When a nanosheet of O2PbSn in P4/nmm, #129 (4 layers) is calculated with revPBE+D3(BJ), the VBM depth below vacuum is 4.6 eV.
We ran HSE06@PBE on the (010) facet of AlAs4Ga3 in Cm, #8 (6.1 Å film) and found that its VBM depth below vacuum is 5.7 eV.